Computed values

compound & symmetry & system & theory & remark & surface energy [J/m²] \\
\hline
GeMoO4(1 1 0) surface & I41md, tetragonal & 6.8 Å film & DFT (r2SCAN) & - & 1.34 \\
CGe4Si5(0 1 0) surface & Cm, monoclinic & 7.5 Å film & hybrid DFT (HSE06) & doubtful: it includes the strain energy of another functional's geometry & 1.22 \\
AgAs2Ce(1 0 0) surface & P4/nmm, tetragonal & 4.0 Å film & MACE-MPA-0 (machine-learned potential) & - & 0.85 \\
Ti3NiS6 & R-3 & (11-20) surface, 11.5 Å film & DFT (r2SCAN) & - & 0.63 \\
Ta3Mo & C2/m & (100) surface, 13.8 Å film & DFT (PBEsol) & - & 2.80 \\
BiKSTe(11-20) surface & R3m, rhombohedral & 8.6 Å film & DFT (PBEsol) & - & 0.33 \\
Ag2GeTe3(0 1 0) surface & Cmc21, orthorhombic & 11.4 Å film & r2SCAN+D3(BJ)-ATM & - & 0.28 \\
CoNi2Sn4 & C2/m & (110) surface, 11.3 Å film & WC & doubtful: it includes the strain energy of another functional's geometry & 1.45 \\